| Compound | Space group | Case | Theory | Remark | Result |
|---|---|---|---|---|---|
| bond scission in CH3OH* to give CH3* and OH* on Ru(0001) with a pre-existing PF3 adlayer of density 2.9 nm⁻² | - | 1.02 nm² surface supercell | RPBE//rev-vdW-DF2 | not checked against measurements | ΔEr (each adsorbed species calculated separately) -0.38 eV |
| TiTaN2 (titanium tantalum nitride) | I41/amd | vacancy-assisted gallium migration, ordered alloy, substitutional on the N site, paired with a N vacancy | RPBE on r2SCAN geometries | the same calculation in r2SCAN missed its lab check; diffusion in real samples may be far faster | diffusion activation energy at the equilibrium vacancy concentration, N2 reference 3.51 eV |
| hafnon (HfSiO4) | - | Si_Hf-N_O associate, charge +3, atom: Si with 4 O at 1.65 to 1.98 Å and 1 N at 1.85 Å, part of the defect | PBEsol ΔSCF on r2SCAN geometries | such values missed their lab check; the frozen core may make Si's shifts 10 to 20% too large | Si 2p BE shift vs. pristine crystal 2.41 eV |
| the reaction (CH3)2NNH2* → CH3N(CH2)NH2* + H* on Ir(111) precovered with 2.9 CH2CHCH2 per nm² | - | 1.03 nm² cell | harmonic transition-state theory on rev-vdW-DF2 | this method missed its lab check on clean surfaces' barriers; the layer rearranges into a higher form than its reference, and a lower one may exist; any barrier to entering the layer is left out; may be too fast, as any rise to the separated fragments isn't counted | log10 of the probability of reaction per impinging gas molecule at 300 °C, provided the layer does not block it -0.3 |
| Ge(110) bearing one H per top Ge atom, following adsorption of 1.5 HCl per nm² | - | reaction HCl(g) → HCl(surface, split or whole), surface unit cell of 1.36 nm² | HSE06//r2SCAN+rVV10 | r2SCAN+rVV10 missed its lab check on metals; a rebuilt layer, which a real surface needn't reach | average reaction energy from zero to this coverage -0.07 eV; average reaction energy from 0.7 per nm² to this coverage -0.23 eV |
| surface-fluorinated monoclinic ZrO2(-111) (F coverage: 18.0 atoms/nm²) | - | ligand transfer F* + SiCl(CH3)3 → Cl* + SiF(CH3)3, which hands Cl to a top Zr atom (originally bonded to 5 F and 3 O), surface unit cell of 1.33 nm² | r2SCAN+rVV10 | this method missed its lab check on barriers; a lower path may exist; the starting site has a lower form; the surface is metastable, as it has a lower form | ΔE‡ relative to the adsorbed state 1.09 eV; ETS relative to the separated reactants 0.49 eV; reverse activation energy from the adsorbed products 1.07 eV |
| TiN(111) where the next N layer is entirely NH | - | reaction N-H* + Ti(OiPr)4 → N-Ti(OiPr)3* + iPrOH (first ligand exchange), surface cell area 0.93 nm² | r2SCAN+rVV10 | crowded by its periodic images | d(H–O) at the TS (bond formed) 1.15 Å; d(Ti–N) at the TS (bond formed) 2.02 Å; d(N–H) at the TS (bond cleaved) 1.34 Å; d(Ti–O) at the TS (bond cleaved) 2.14 Å; lower-bound estimate of the transition structure's imaginary frequency 349 cm-1 |
| hydrogen interstitial defect in a-In-Hf-O, In/Hf = 5/1 | - | sample #3, 155 atoms | DD-PBE0 + transition-state theory with r2SCAN prefactors | a learned potential made the glass; the activation energy is too high, to judge by measurements on In-Ga-Zn oxides | activation energy for defect diffusion (charge +1, 100–400 °C) 1.15 eV; log10 of the Arrhenius prefactor of the diffusivity in cm²/s for charge +1 between 100 and 400 °C -1.5 |
| a-InGaZnO (In:Ga:Zn = 2:1:1) | - | O atom (bonded to 2 In, 1 Ga and 1 Zn; 2.80 Å from the defect) at an O vacancy with one H 2.2 Å away (charge -1; as H on metal; the missing O was bonded to 1 In and 2 Ga; the metals nearest to the vacant site are Ga at 1.0 Å, Ga at 1.8 Å, In at 2.7 Å, In at 3.0 Å and Zn at 3.4 Å) | HSE06 on r2SCAN geometries | such values missed their lab check; a learned potential made the glass; metals trap two of the electrons, and in HSE06 such forms are almost never as stable as charge +1; the sign means little, as η is near 1 | ¹⁷O NMR quadrupolar coupling parameter C_Q 3.62 MHz |
| forward step from cyclo[CH2CH2CH2CH2CH2CH2CH2CH]* to cyclo[CH2CH2CH2CH2CH2CH2CHCH]* + H* on the Al/Cu-terminated (101) surface of θ-CuAl2 | - | - | r2SCAN+rVV10//rev-vdW-DF2 | not checked against measurements | ΔEr (each adsorbed species calculated separately) 0.48 eV |
| α-As2Te3 | - | Bi_Te defect, 4i site, CN = 3 (As), mean d = 2.80 Å | r2SCAN+rVV10 | this charge state isn't settled | Bader charge of the Bi atom in charge state +1 0.53 e; Bader charge of the Bi atom in charge state -1 0.42 e |
| gaseous CCl2I | - | name: dichloroiodomethyl radical | binary-encounter-Bethe (BEB) theory on G0W0 levels//ωB97X-D3(BJ) | not checked against measurements | rate coefficient for ionization by electron impact (Maxwell–Boltzmann distribution, k_BT_e = 2 eV) 5.1e-16 m³/s; rate coefficient for ionization by electron impact (Maxwell–Boltzmann distribution, k_BT_e = 3 eV) 3.8e-15 m³/s; rate coefficient for ionization by electron impact (Maxwell–Boltzmann distribution, k_BT_e = 5 eV) 2.3e-14 m³/s; rate coefficient for ionization by electron impact (Maxwell–Boltzmann distribution, k_BT_e = 10 eV) 1.1e-13 m³/s |
| 4H-SiC(0001) with a monolayer of H (one on each outermost Si atom) | - | etch step (*C)2Si(OH)2 + H2O(g) → (*C)Si(OH)3 + *CH (H2O breaking the Si-C back bond; once the site has reacted with 1 H2O), 0.98 nm² supercell | RPBE//r2SCAN+rVV10 | r2SCAN+rVV10 missed its lab check on barriers; on the hexagonally stacked one of this polytype's two terraces | intrinsic activation barrier (referenced to the adsorbed reactants) 2.43 eV; ETS (relative to separated reactants) 2.29 eV; reverse activation barrier 2.34 eV |
| fluorinated monoclinic HfO2(-111), with 18.3 F per nm² | - | ligand transfer F* + HBr → Br* + HF, which hands Br to a top Hf atom (originally bonded to 5 F and 3 O), 1.31 nm² cell | RPBE//r2SCAN+rVV10 | r2SCAN+rVV10 missed its lab check on barriers; a higher saddle may lie on the way; a lower path may exist; a surface atom is also pulled from its site; other bonds change too; the saddle covers only part of the step; the starting site has a lower form; the surface is metastable, as it has a lower form | reverse activation energy from the adsorbed products 0.44 eV |
| HF-modified β-Si3N4(0001) (6.0 NH2 and 6.0 NH per nm², plus 0.7 added HF per nm²) | - | recoil ejection of SiF(NH2) from the surface, single trajectory, 13.35 eV kick to the whole SiF(NH2) group along the outward normal (2 Si-N surface bonds, Si 1.57 Å below the topmost atom), 1.50 nm² cell at 0 K, fragment taken as the kicked atoms with the ligands they carried, less any lost on the way | r2SCAN molecular dynamics | may be off, as the trajectory didn't conserve energy well | maximum backward pull on the departing fragment 7.47 eV/Å; height gained by the departing fragment at the maximum pull-back force 0.96 Å |
| α-GaN | - | Pt_Ga defect, charge +1, spin 1, about Cs symmetry, nucleus: N with 3 Ga at 1.94 to 1.99 Å and 1 Pt at 2.03 Å, 2.03 Å from the atom with the most spin, mean of 2 alike | hybrid DFT (HSE06) | the ground state is unsure | principal component of A(¹⁴N) with the smallest absolute value 3.72 MHz; intermediate-magnitude principal value of the ¹⁴N hyperfine tensor 8.06 MHz; principal ¹⁴N hyperfine coupling constant of largest magnitude 19.7 MHz; core polarisation term of the ¹⁴N isotropic HFCC -6.20 MHz |
| GaAlAs2 (P-4m2) doped with magnesium to 6.8×10²⁰ cm⁻³ (6.25% of the gallium sites) | - | ordered alloy, neutral dopants in a periodic supercell, undoped r2SCAN lattice parameters, without SOC | DFT (r2SCAN) | not checked against measurements | hole–dopant coupling strength (RMS matrix element × cell volume, Δk = 0.55 Å⁻¹, 0.21 eV from the VBM) 9 eV Å³ |
| amorphous SiOCN (hydrogen content 11 at.%, cell composition Si40O40N18C10H14) | - | reaction Si-O + HCl → Si-Cl + H-O of one molecule with one Si-O bond, at a typical Si–O–Si linkage of 120°, breaking bond 1.62 Å, target Si bonded to 3 O and 1 N, leaving O to 2 Si | transition-state theory on r2SCAN+rVV10 | not checked against measurements; the glass is a bond-switching model; may be several orders of magnitude too high; rough, as the saddle's unstable mode wasn't resolved; the attacked bond doesn't fully break; a higher saddle may lie on the way; no tunnelling or back reaction | log10 of the rate constant in s⁻¹ from the pre-reaction complex at 25 °C -22.6; log₁₀ k_eff (effective rate per bond in s⁻¹, equilibrium with 1 bar gas, 25 °C) -26.9 |
| clean NiAl(110) surface | - | ordered monolayer of the alkyne C20H38 (R-C≡CH → RCC* + ½ H2, R = octadecyl) | r2SCAN+rVV10 on rev-vdW-DF2 geometries | this kind of calculation missed its lab check | preferred areal density based on per-molecule energy (3.46 versus 4.33) 4.33 molecules/nm² |
| amorphous SiO2 with 4.1 OH per nm² | - | band of the Si-O stretch of OH bonded to Si (the lower in wavenumber of 2 such; one mode per cell) at the reacting site after the step O-H* + SiMe3(NMe2) → O-SiMe2(NMe2)* + CH4, 1.5 nm² cell | r2SCAN+rVV10 | not checked against measurements; one small patch, and a learned potential made the glass; noisy force constants; the product may have lower forms | IR intensity per cell with the field normal to the surface 6.8 km/mol |
| OH-modified Si(111) with one Si–OH bond at every surface Si atom | - | band of the Si-O stretch of OH bonded to Si (4 modes per cell) at the reacting site after the step O-H* + SiMe3(NMe2) → O-SiMe3* + HNMe2, 1.2 nm² supercell | r2SCAN+rVV10 | an idealized termination; the product may have lower forms | intensity-weighted average harmonic wavenumber 816 cm-1; harmonic wavenumber after deuteration (H → D) 822 cm-1 |
| aluminum-assisted abstraction MoCl4* + Al* → MoCl3* + AlCl* on Mo(110) precovered with 14.3 Al per nm² | - | 1.12 nm² surface supercell | rev-vdW-DF2 | this method missed its lab check on clean surfaces' barriers; the clean surface's value is doubtful; the barrier may be too low, as DFT didn't follow the whole path | ΔEa,app (covered − clean), with gas-phase reference states 2.80 eV |
| Ga2O3 with an amorphous structure | - | O atom (bonded to 3 Ga; 2.76 Å from the defect) (the lower in shift of 2 such) at an O vacancy holding one H (charge +1; as H on metal; the missing O was bonded to 3 Ga; nearest metals Ga at 1.9 Å, Ga at 2.2 Å, Ga at 2.6 Å, Ga at 2.7 Å and Ga at 2.9 Å) | DFT (r2SCAN) | not checked against measurements; a learned potential made the glass; without the cell's charged background, about 0.2 eV higher per unit of positive charge; with the core hole its sign may differ | initial-state O 1s core-level binding energy shift relative to the O average in the defect-free film 0.43 eV; O 1s BE shift (initial state only, same atom, defective minus pristine) 0.15 eV |
| amorphous Si2N2O with 1.7 × 10¹⁴ NH2/cm², 3.4 × 10¹⁴ OH/cm² and 3.4 × 10¹⁴ NH/cm² | - | etch step (*NH)2(*O)Si(OH) + HF(g) + NH3(g) → (*NH)2SiF(OH) + *OH + NH3(g) (HF breaking the Si-O back bond, with NH3 as the proton's relay), attack on the 1.66 Å bond of the Si with pre-reaction bonds to O (1.62, 1.66 Å) and N (1.70, 1.73 Å), in a cell of 1.18 nm² | RPBE//r2SCAN+rVV10 | not checked against measurements; a proton is already shared or passed in the adsorbed state; one patch of a glass that a learned potential made; one site of one small amorphous model; the surface is metastable, as it has a lower form | combined adsorption energy E_ads of both molecules in the pre-reaction complex (negative if favourable) -0.97 eV |